Hf₂PdSi₂ in C2/m, monoclinic by DFT (PBEsol) (remark: without LO-TO splitting) -> top optical phonon 465 cm-1